Simulation summary

ZnMgS₂ (zinc magnesium sulfide) (P4/mmm, no. 123) by GGA-PBEsol => enthalpy of formation -1.02 eV/atom
ScPt₅S (scandium platinum sulfide) (P4/mmm, no. 123) by SevenNet-l3i5 (machine-learned potential) => enthalpy of formation -0.61 eV/atom
Mg₂PbHg₃Se₃Te₃ (Cm, no. 8) by r²SCAN => enthalpy of formation -0.62 eV/atom
intermetallic MgLaZn₂Ga (I-4m2, no. 119) by r²SCAN => enthalpy of formation -0.42 eV/atom
CrP (chromium phosphide) (Cmcm, no. 63) by GGA-PBEsol => enthalpy of formation -0.40 eV/atom [measured: CrP (Pnma): formation enthalpy = -106.7 kJ/mol (298 K)]
Hg2Ge2P3Sb (C2) by MS1 (remark: doubtful: it includes the strain energy of another functional's geometry) => enthalpy of formation 0.06 eV/atom
Mg₇S₂Se₃Te₂ (R3m, no. 160) by HSE => enthalpy of formation -1.31 eV/atom
intermetallic Zn₃RhGa₂ (Immm, no. 71) by HSE => enthalpy of formation -0.26 eV/atom
Sr₂GeO₄ (P2₁/m, no. 11) by GGA-PBEsol => enthalpy of formation -2.52 eV/atom
intermetallic SrYAl₄ (I-4m2, no. 119) by GGA-PBEsol => enthalpy of formation -0.26 eV/atom
intermetallic LaTiPd₂Zn (I-4m2, no. 119) by HSE => enthalpy of formation -0.61 eV/atom
Li₄ZrS₄ (lithium zirconium sulfide) (I-42m, no. 121) by r²SCAN => enthalpy of formation -1.54 eV/atom
ScGaAl2N4 (P-42m) by MACE-MPA-0 (machine-learned potential) => enthalpy of formation -1.20 eV/atom
B-Ta₂O₅ (C2/c, no. 15) by GGA-PBEsol => enthalpy of formation -2.89 eV/atom [measured: Ta2O5 (phase not stated): formation enthalpy = -2050 kJ/mol (293 K)]
Sr₆Te₅Se (C2/m, no. 12) by r²SCAN => enthalpy of formation -2.09 eV/atom
CsCaCl3 (P4/mbm) by GGA-PBEsol => enthalpy of formation -2.36 eV/atom
CsLiSnCl6 (P312) by r²SCAN => enthalpy of formation -1.66 eV/atom
CaTa₂O₆ (calcium tantalum oxide) (Imm2, no. 44) by MACE-MPA-0 (machine-learned potential) => enthalpy of formation -3.13 eV/atom
intermetallic MgTaCu₄ (F-43m, no. 216) by r²SCAN => enthalpy of formation 0.10 eV/atom
intermetallic Ru₄AlGa₃ (Im-3m, no. 229) by r²SCAN => enthalpy of formation -0.43 eV/atom
Si₁₃C (I-4m2, no. 119) by PET-OMat-S (machine-learned potential) => enthalpy of formation 0.12 eV/atom
KLiMgSe₂ (potassium lithium magnesium selenide) (I-4m2, no. 119) by DFT-LDA (remark: doubtful: it includes the strain energy of another functional's geometry) => enthalpy of formation -1.28 eV/atom
ScZr₂AgCu₂Al₃ (Amm2, no. 38) by WC => enthalpy of formation -0.41 eV/atom
Ga₂Al₂N₃As (Cmm2, no. 35) by r²SCAN => enthalpy of formation -0.64 eV/atom
MgCd3Te4 (P3m1) by DFT-LDA => enthalpy of formation -0.46 eV/atom
CaAuO₂ (calcium gold oxide) (C2/m, no. 12) by GGA-PBEsol => enthalpy of formation -1.61 eV/atom
GePtO₄ (I4₁md, no. 109) by WC (remark: doubtful: it includes the strain energy of another functional's geometry) => enthalpy of formation -1.15 eV/atom
Ti₂C (titanium carbide) (P4₂/mnm, no. 136) by r²SCAN => enthalpy of formation -0.78 eV/atom
TiNbGe (titanium niobium germanide) (Pmm2, no. 25) by GGA-PBEsol => enthalpy of formation -0.58 eV/atom
In₃Al₃N₅As (P3m1, no. 156) by r²SCAN => enthalpy of formation -0.59 eV/atom
Sn₂C (tin carbide) (Fm-3m, no. 225) by PET-OMat-S (machine-learned potential) => enthalpy of formation 1.30 eV/atom
AlSc₂In₃N₆ (aluminum scandium indium nitride) (P3m1, no. 156) by r²SCAN+rVV10 => enthalpy of formation -0.93 eV/atom